monoclinic HfO2 (space group P2_1/c) by GGA-PBEsol -> E − E_fluorite -69.45 meV atom⁻¹
m-ZrO2 by r²SCAN (remark: doubtful: it includes the strain energy of another functional's geometry) -> E − E_fluorite -56.35 meV atom⁻¹